α-cristobalite SiO2(101) with 4.9 single silanols per nm², O atom (in C8H19MoN2O; bonded to H and Mo; accepting an H bond from O) of the adsorbed product of the step O-Mo(NtBu)2(NMe2)* + H2O → O-Mo(NtBu)2(OH)* + HNMe2 (earlier: Mo(NtBu)2(NMe2)2 binds at O-H and loses NMe2 as HNMe2), coverage 0.61 per nm²
functional: r2SCAN ΔSCF on r2SCAN+rVV10 geometries
remark: its lab check passed, but had no case like this; the product may have lower forms
O 1s XPS binding energy referred to the vacuum level of the surface before adsorption and calibrated to a single measured peak: 537.73 eV
XPS chemical shift of O 1s from the substrate component: -0.24 eV
initial-state O 1s chemical shift referenced to the substrate signal: 0.29 eV
final-state relaxation term in BE(O 1s) − BE(substrate O 1s): -0.53 eV